First-principles data

When a sheet of Sn2SSe in Pmc21 (3 layers) is calculated with rev-vdW-DF2, the energy of cleavage is 0.49 J/m2.

We ran r2SCAN+D3(BJ) on a 2D form of 4H-PbI2 (2 layers) and found that its energy of cleavage is 0.17 J/m2.